Computed values

r2SCAN gives Ca2Au3 (Cmcm) a colour CIELAB (L*) of 76, a colour CIELAB (a*) of -5, a colour CIELAB (b*) of 9 and a colour CIELAB (C*) of 10.
r2SCAN gives MnIr3Al4 (Pmmm) a colour CIELAB (L*) of 72, a colour CIELAB (a*) of 4, a colour CIELAB (b*) of 4 and a colour CIELAB (C*) of 6.